DFT results

- ThPtP [I4_1md], wavelength: 633, thickness: 10: DFT-PBEsol b* value 1, chroma C* 2, α_sol (flat surface) 52 %, T_vis (daylight, 10 nm thick film) 27 %, width of the energy window where the principal components of Re ε differ in sign 0.00 eV, absolute reflectance anisotropy between polarizations at 633 nm 7 points
- KZr3C2O2 [R-3m], wavelength: 633, thickness: 10: DFT (r2SCAN) b* value 23, chroma C* 24, α_sol (flat surface) 59 %, T_vis (daylight, 10 nm thick film) 53 %, width of the energy window where the principal components of Re ε differ in sign 1.02 eV, absolute reflectance anisotropy between polarizations at 633 nm 15 points
- LiAgAu2 [P4/mmm], wavelength: 633, thickness: 10: DFT-PBEsol b* value 21, chroma C* 23, α_sol (flat surface) 22 %, T_vis (daylight, 10 nm thick film) 53 %, width of the energy window where the principal components of Re ε differ in sign 0.00 eV, absolute reflectance anisotropy between polarizations at 633 nm 8 points
- SrPd2Ga [R-3m], wavelength: 800, thickness: 10: DFT-PBEsol b* value 3, chroma C* 3, α_sol (flat surface) 36 %, T_vis (daylight, 10 nm thick film) 44 %, width of the energy window where the principal components of Re ε differ in sign 0.00 eV, absolute reflectance anisotropy between polarizations at 800 nm 52 points
- Ti2AlC MAX phase [P6_3/mmc], wavelength: 800, thickness: 10: DFT-PBEsol b* value -3, chroma C* 4, α_sol (flat surface) 49 %, T_vis (daylight, 10 nm thick film) 27 %, width of the energy window where the principal components of Re ε differ in sign 0.00 eV, absolute reflectance anisotropy between polarizations at 800 nm 3 points
- RhTe3 [C2/m], wavelength: 633, thickness: 10: DFT (r2SCAN) b* value -1, chroma C* 2, α_sol (flat surface) 47 %, T_vis (daylight, 10 nm thick film) 19 %, width of the energy window where the principal components of Re ε differ in sign 0.11 eV, absolute reflectance anisotropy between polarizations at 633 nm 15 points
- Li3PdGa [R3m], wavelength: 633, thickness: 10: DFT-PBEsol b* value 15, chroma C* 15, α_sol (flat surface) 26 %, T_vis (daylight, 10 nm thick film) 45 %, width of the energy window where the principal components of Re ε differ in sign 0.00 eV, absolute reflectance anisotropy between polarizations at 633 nm 18 points
- BaPdP [P-6m2], wavelength: 633, thickness: 10: DFT (r2SCAN) b* value 12, chroma C* 13, α_sol (flat surface) 49 %, T_vis (daylight, 10 nm thick film) 44 %, width of the energy window where the principal components of Re ε differ in sign 0.50 eV, absolute reflectance anisotropy between polarizations at 633 nm 12 points
- BaCu2In [R-3m], wavelength: 555, thickness: 10: DFT-PBEsol b* value 23, chroma C* 23, α_sol (flat surface) 40 %, T_vis (daylight, 10 nm thick film) 49 %, width of the energy window where the principal components of Re ε differ in sign 0.00 eV, absolute reflectance anisotropy between polarizations at 555 nm 26 points
- CaMgTl2 [Fm-3m], wavelength: 555, thickness: 10: DFT-PBEsol b* value 26, chroma C* 26, α_sol (flat surface) 20 %, T_vis (daylight, 10 nm thick film) 50 %, width of the energy window where the principal components of Re ε differ in sign 0.00 eV, absolute reflectance anisotropy between polarizations at 555 nm 0 points
- Li2Ga3 [P4/mbm], wavelength: 300, thickness: 10: DFT-PBEsol b* value -1, chroma C* 1, α_sol (flat surface) 17 %, T_vis (daylight, 10 nm thick film) 18 %, width of the energy window where the principal components of Re ε differ in sign 0.00 eV, absolute reflectance anisotropy between polarizations at 300 nm 56 points
- ScTiN2 [I4_1/amd], wavelength: 555, thickness: 200: DFT-PBEsol b* value -10, chroma C* 16, α_sol (flat surface) 46 %, T_vis (daylight, 200 nm thick film) 2 %, width of the energy window where the principal components of Re ε differ in sign 0.00 eV, absolute reflectance anisotropy between polarizations at 555 nm 1 points
- La3ScBi2Sb3 [P6_3/mcm], wavelength: 633, thickness: 10: r²SCAN+rVV10 b* value 1, chroma C* 1, α_sol (flat surface) 50 %, T_vis (daylight, 10 nm thick film) 23 %, width of the energy window where the principal components of Re ε differ in sign 0.02 eV, absolute reflectance anisotropy between polarizations at 633 nm 2 points
- BaCu9P2 [I4/mmm], wavelength: 800, thickness: 10: DFT (r2SCAN) b* value 10, chroma C* 11, α_sol (flat surface) 33 %, T_vis (daylight, 10 nm thick film) 51 %, width of the energy window where the principal components of Re ε differ in sign 0.00 eV, absolute reflectance anisotropy between polarizations at 800 nm 3 points
- Cu16Si11O24 [P-4], wavelength: 633, thickness: 10: DFT (r2SCAN) b* value 22, chroma C* 22, α_sol (flat surface) 65 %, T_vis (daylight, 10 nm thick film) 63 %, width of the energy window where the principal components of Re ε differ in sign 0.69 eV, absolute reflectance anisotropy between polarizations at 633 nm 3 points
- Mg2ZnGa [Fm-3m], wavelength: 800, thickness: 10: DFT-PBEsol b* value -10, chroma C* 14, α_sol (flat surface) 14 %, T_vis (daylight, 10 nm thick film) 23 %, width of the energy window where the principal components of Re ε differ in sign 0.00 eV, absolute reflectance anisotropy between polarizations at 800 nm 0 points
- CaPt2Al2 [I4/mmm], wavelength: 633, thickness: 10: DFT-PBEsol b* value 23, chroma C* 23, α_sol (flat surface) 29 %, T_vis (daylight, 10 nm thick film) 40 %, width of the energy window where the principal components of Re ε differ in sign 0.00 eV, absolute reflectance anisotropy between polarizations at 633 nm 6 points
- MgAuCd [I4mm], wavelength: 350, thickness: 10: DFT-PBEsol b* value -3, chroma C* 3, α_sol (flat surface) 27 %, T_vis (daylight, 10 nm thick film) 18 %, width of the energy window where the principal components of Re ε differ in sign 0.00 eV, absolute reflectance anisotropy between polarizations at 350 nm 4 points
- Li3Pd3InGe5 [Pbam], wavelength: 800, thickness: 10: DFT (r2SCAN) b* value 3, chroma C* 3, α_sol (flat surface) 36 %, T_vis (daylight, 10 nm thick film) 19 %, width of the energy window where the principal components of Re ε differ in sign 0.00 eV, absolute reflectance anisotropy between polarizations at 800 nm 5 points
- LiMgAuIn [F-43m], wavelength: 633, thickness: 10: DFT-PBEsol b* value -13, chroma C* 18, α_sol (flat surface) 33 %, T_vis (10 nm film) 28 %, width of the energy window where the principal components of Re ε differ in sign 0.00 eV
- Li15Cu8Si6 [P-3], wavelength: 633, thickness: 10: DFT (r2SCAN) b* value 18, chroma C* 19, α_sol (flat surface) 40 %, T_vis (daylight, 10 nm thick film) 37 %, width of the energy window where the principal components of Re ε differ in sign 0.00 eV, absolute reflectance anisotropy between polarizations at 633 nm 7 points
- Ba2Cd [I4/mmm], wavelength: 633, thickness: 10: DFT (r2SCAN) b* value 8, chroma C* 9, α_sol (flat surface) 43 %, T_vis (daylight, 10 nm thick film) 53 %, width of the energy window where the principal components of Re ε differ in sign 0.00 eV, absolute reflectance anisotropy between polarizations at 633 nm 10 points
- Sr3RhSi [P4/nmm], wavelength: 633, thickness: 10: DFT-PBEsol b* value 18, chroma C* 18, α_sol (flat surface) 42 %, T_vis (daylight, 10 nm thick film) 51 %, width of the energy window where the principal components of Re ε differ in sign 0.00 eV, absolute reflectance anisotropy between polarizations at 633 nm 3 points
- half-Heusler MgPtSb [F-43m], wavelength: 633, thickness: 10: DFT-PBEsol b* value -16, chroma C* 19, α_sol (flat surface) 43 %, T_vis (daylight, 10 nm thick film) 62 %, width of the energy window where the principal components of Re ε differ in sign 0.00 eV, absolute reflectance anisotropy between polarizations at 633 nm 0 points
- CaAu5 [P6/mmm], wavelength: 633, thickness: 10: DFT-PBEsol b* value 4, chroma C* 4, α_sol (flat surface) 33 %, T_vis (daylight, 10 nm thick film) 35 %, width of the energy window where the principal components of Re ε differ in sign 0.00 eV, absolute reflectance anisotropy between polarizations at 633 nm 3 points
- Rh5Cd2In37 [P422], wavelength: 633, thickness: 10: DFT (r2SCAN) b* value 1, chroma C* 1, α_sol (flat surface) 25 %, T_vis (daylight, 10 nm thick film) 17 %, width of the energy window where the principal components of Re ε differ in sign 0.00 eV, absolute reflectance anisotropy between polarizations at 633 nm 3 points
- LiTl [Pm-3m], wavelength: 532, thickness: 10: DFT (r2SCAN) b* value 1, chroma C* 1, α_sol (flat surface) 8 %, T_vis (daylight, 10 nm thick film) 37 %, width of the energy window where the principal components of Re ε differ in sign 0.00 eV, absolute reflectance anisotropy between polarizations at 532 nm 0 points
- SrCaPt [Pnma], wavelength: 633, thickness: 10: DFT-PBEsol b* value 28, chroma C* 28, α_sol (flat surface) 44 %, T_vis (daylight, 10 nm thick film) 44 %, width of the energy window where the principal components of Re ε differ in sign 0.00 eV, absolute reflectance anisotropy between polarizations at 633 nm 5 points
- Li2Pt3Al6 [P-3m1], wavelength: 633, thickness: 10: DFT-PBEsol b* value 35, chroma C* 46, α_sol (flat surface) 27 %, T_vis (10 nm film) 77 %, width of the energy window where the principal components of Re ε differ in sign 0.00 eV
- Ba5Mg44P10 [Cmmm], wavelength: 800, thickness: 10: DFT (r2SCAN) b* value 18, chroma C* 18, α_sol (flat surface) 24 %, T_vis (daylight, 10 nm thick film) 52 %, width of the energy window where the principal components of Re ε differ in sign 0.00 eV, absolute reflectance anisotropy between polarizations at 800 nm 8 points
- Ba2PtBi2 [Immm], wavelength: 633, thickness: 10: DFT-PBEsol b* value 7, chroma C* 9, α_sol (flat surface) 53 %, T_vis (daylight, 10 nm thick film) 25 %, width of the energy window where the principal components of Re ε differ in sign 0.11 eV, absolute reflectance anisotropy between polarizations at 633 nm 13 points
- ScTa2AlC2 [P63/mmc], wavelength: 633, thickness: 10: DFT-PBEsol b* value 7, chroma C* 7, α_sol (flat surface) 49 %, T_vis (daylight, 10 nm thick film) 25 %, width of the energy window where the principal components of Re ε differ in sign 0.00 eV, absolute reflectance anisotropy between polarizations at 633 nm 0 points